{"compound": "gadolinium vanadate", "space_group": "P4/nbm", "system": "under uniaxial strain of -3% in the [110] direction, other dimensions fixed", "method": "DFT-PBEsol", "⟨d_NN⟩ [Å]": 1.828, "shortest Gd–X distance (X in the first shell) [Å]": 2.339, "longest Gd–neighbour distance in the first coordination sphere [Å]": 2.373}
{"compound": "V2In", "space_group": "I4/mmm", "system": "-3% equibiaxial strain in (001), other strain components zero", "method": "DFT (r2SCAN)", "⟨d_NN⟩ [Å]": 2.569, "shortest In–X distance (X in the first shell) [Å]": 2.835, "longest In–neighbour distance in the first coordination sphere [Å]": 3.089}
{"compound": "HfTiN2O", "space_group": "I4mm", "system": "+1.6% equibiaxial strain in (110), other strain components zero", "method": "DFT (r2SCAN)", "⟨d_NN⟩ [Å]": 1.948, "shortest O–X distance (X in the first shell) [Å]": 1.800, "longest O–neighbour distance in the first coordination sphere [Å]": 1.993}
{"compound": "BaPb3O4", "space_group": "I4mm", "system": "+1.5% uniaxial strain along [100], other dimensions held", "method": "DFT (r2SCAN)", "⟨d_NN⟩ [Å]": 2.346, "shortest Ba–X distance (X in the first shell) [Å]": 2.559, "longest Ba–neighbour distance in the first coordination sphere [Å]": 2.559}
{"compound": "Ca2LaTaO6", "space_group": "C2/m", "system": "shear strain of +3.38% between the [100] and [010] directions", "method": "DFT (r2SCAN)", "⟨d_NN⟩ [Å]": 2.099, "shortest Ca–X distance (X in the first shell) [Å]": 2.334, "longest Ca–neighbour distance in the first coordination sphere [Å]": 2.477}
{"compound": "HfTa2V3N6", "space_group": "P-6m2", "method": "DFT (r2SCAN)", "⟨d_NN⟩ [Å]": 2.129, "a-axis lattice constant [Å]": 2.901, "unit-cell parameter c [Å]": 16.07, "average V-site bond length (6 nearest neighbors) [Å]": 2.101}
{"compound": "diplatinum silicide", "space_group": "Immm", "system": "at the lattice parameters of Cu2Si", "method": "DFT (r2SCAN)", "⟨d_NN⟩ [Å]": 2.456, "average Pt-site bond length (12 nearest neighbors) [Å]": 2.572}
{"compound": "Mg3Hf2TiIr3Ga3", "space_group": "Imm2", "system": "+3.6% equibiaxial strain in (001), other strain components zero", "method": "DFT (r2SCAN)", "⟨d_NN⟩ [Å]": 2.747, "shortest Mg–X distance (X in the first shell) [Å]": 2.688, "longest Mg–neighbour distance in the first coordination sphere [Å]": 3.383}
{"compound": "Sr2GaPO6", "space_group": "I4/m", "system": "on the lattice of Sr2GaSbO6", "method": "DFT (r2SCAN)", "⟨d_NN⟩ [Å]": 2.004, "average P-site bond length (6 nearest neighbors) [Å]": 1.816}
{"compound": "cubic potassium tantalate", "system": "shear strain of +3.6% between the [110] and [001] directions", "method": "DFT-PBEsol", "⟨d_NN⟩ [Å]": 2.151, "shortest O–X distance (X in the first shell) [Å]": 1.993, "longest O–neighbour distance in the first coordination sphere [Å]": 1.993}
{"compound": "InAl2", "space_group": "R-3m", "method": "DFT (r2SCAN)", "remark": "doubtful: two programs disagree under PBEsol", "⟨d_NN⟩ [Å]": 2.776}
{"compound": "TiTaSb", "space_group": "I4/mmm", "system": "shear strain of +1.8% between the [001] and [110] directions", "method": "DFT (r2SCAN)", "⟨d_NN⟩ [Å]": 2.813, "shortest Ta–X distance (X in the first shell) [Å]": 2.853, "longest Ta–neighbour distance in the first coordination sphere [Å]": 3.032}
{"compound": "Sc2InGaN4", "space_group": "P3m1", "system": "under uniaxial strain of +1.6% in the [0001] direction, other dimensions fixed", "method": "DFT (r2SCAN)", "⟨d_NN⟩ [Å]": 2.065, "shortest In–X distance (X in the first shell) [Å]": 2.141, "longest In–neighbour distance in the first coordination sphere [Å]": 2.220}
{"compound": "Pt4Te4SSe3", "space_group": "Cm", "system": "at the lattice parameters of Sn4Te4SSe3", "method": "rVV10", "⟨d_NN⟩ [Å]": 2.679, "average Pt-site bond length (6 nearest neighbors) [Å]": 2.738}
{"compound": "CsCuSe", "space_group": "Cmcm", "system": "+2.4% uniaxial strain along [100], other dimensions held", "method": "DFT (r2SCAN)", "⟨d_NN⟩ [Å]": 2.738, "shortest Se–X distance (X in the first shell) [Å]": 2.270, "longest Se–neighbour distance in the first coordination sphere [Å]": 2.270}
{"compound": "CaSb2HfO6", "space_group": "R3", "system": "at the lattice parameters of CaSb2TiO6", "method": "DFT-PBEsol", "⟨d_NN⟩ [Å]": 2.051, "average Hf-site bond length (6 nearest neighbors) [Å]": 2.090}
{"compound": "Hf2Nb2CN", "space_group": "Cmmm", "system": "on the lattice of Hf2Zr2CN", "method": "DFT (r2SCAN)", "⟨d_NN⟩ [Å]": 2.224, "average Nb-site bond length (3 nearest neighbors) [Å]": 2.293}
{"compound": "BaCa3Ge8", "space_group": "R32", "system": "under uniaxial strain of -4.5% in the [0001] direction, other dimensions fixed", "method": "DFT (r2SCAN)", "⟨d_NN⟩ [Å]": 2.672, "shortest Ge–X distance (X in the first shell) [Å]": 2.453, "longest Ge–neighbour distance in the first coordination sphere [Å]": 2.477}
{"compound": "Mo2TiS3Se3", "space_group": "R3", "system": "at the lattice parameters of Zr2TiS3Se3", "method": "r2SCAN+rVV10", "⟨d_NN⟩ [Å]": 2.478, "average Mo-site bond length (6 nearest neighbors) [Å]": 2.541}
{"compound": "Ga3B2P5", "space_group": "R3m", "system": "at the lattice parameters of Ga3B2As5", "method": "DFT (r2SCAN)", "⟨d_NN⟩ [Å]": 2.213, "average P-site bond length (first coordination sphere) [Å]": 2.308}
{"compound": "Fr2NaGaCl5F", "space_group": "I4mm", "system": "+1.8% shear strain between [110] and [001]", "method": "DFT (r2SCAN)", "⟨d_NN⟩ [Å]": 2.520, "shortest Na–X distance (X in the first shell) [Å]": 2.368, "longest Na–neighbour distance in the first coordination sphere [Å]": 2.368}
{"compound": "NbRuSi", "space_group": "P-6m2", "system": "at the lattice parameters of NbRuGe", "method": "DFT (r2SCAN)", "⟨d_NN⟩ [Å]": 2.598, "average Si-site bond length (3 nearest neighbors) [Å]": 2.465}
{"compound": "Sc2MnNi2Sn", "space_group": "P-3m1", "system": "at the lattice parameters of Sc2MnRu2Sn", "method": "DFT (r2SCAN)", "⟨d_NN⟩ [Å]": 2.689, "average Ni-site bond length (14 nearest neighbors) [Å]": 3.042}
{"compound": "ZrPtGe", "space_group": "P-62m", "system": "on the lattice of ZrNiGe", "method": "DFT (r2SCAN)", "⟨d_NN⟩ [Å]": 2.542, "average Pt-site bond length (12 nearest neighbors) [Å]": 2.803}
{"compound": "In3GaN4", "space_group": "I-42m", "system": "+3% equibiaxial strain in (001), other strain components zero", "method": "DFT (r2SCAN)", "⟨d_NN⟩ [Å]": 2.083, "shortest In–X distance (X in the first shell) [Å]": 2.199, "longest In–neighbour distance in the first coordination sphere [Å]": 2.221}
{"compound": "ZrGe2C3", "space_group": "Imm2", "system": "on the lattice of ZrSi2C3", "method": "DFT (r2SCAN)", "⟨d_NN⟩ [Å]": 1.950, "average Ge-site bond length (4 nearest neighbors) [Å]": 1.929}
{"compound": "LaYGaSn", "space_group": "Amm2", "system": "at the lattice parameters of LaYGaAl", "method": "DFT (r2SCAN)", "⟨d_NN⟩ [Å]": 2.963, "average Sn-site bond length (2 nearest neighbors) [Å]": 2.767}
{"compound": "LaGaF6", "space_group": "R-3", "method": "DFT-PBEsol", "⟨d_NN⟩ [Å]": 1.950, "average Ga-site bond length (6 nearest neighbors) [Å]": 1.898}
{"compound": "CsIF", "space_group": "I4/mmm", "system": "at the lattice parameters of CsBrF", "method": "hybrid DFT (HSE06)", "⟨d_NN⟩ [Å]": 2.568, "average I-site bond length (2 nearest neighbors) [Å]": 2.582}
{"compound": "AlIn3P4", "space_group": "P-43m", "system": "under uniaxial strain of -3% in the [111] direction, other dimensions fixed", "method": "DFT (r2SCAN)", "⟨d_NN⟩ [Å]": 2.421, "shortest In–X distance (X in the first shell) [Å]": 2.511, "longest In–neighbour distance in the first coordination sphere [Å]": 2.530}
{"compound": "Cu2HgSiSeS2Te", "space_group": "Cm", "system": "-1.5% uniaxial strain along [100], other dimensions held", "method": "hybrid DFT (HSE06)", "⟨d_NN⟩ [Å]": 2.308, "shortest Se–X distance (X in the first shell) [Å]": 2.287, "longest Se–neighbour distance in the first coordination sphere [Å]": 2.599}
{"compound": "cubic Laves phase TaCr2", "system": "under uniaxial strain of +2% in the [111] direction, other dimensions fixed", "method": "DFT (r2SCAN)", "⟨d_NN⟩ [Å]": 2.584, "shortest Ta–X distance (X in the first shell) [Å]": 2.860, "longest Ta–neighbour distance in the first coordination sphere [Å]": 3.038}